compound  symmetry  method  result
cubic NaBaZrBiO₆  F4̄3m, No. 216  WC  calculated lowest direct bandgap 0.938 eV
orthorhombic W₂Ir₃Co₃  Amm2, No. 38  PBE  magnetic moment 0.18 μB per atom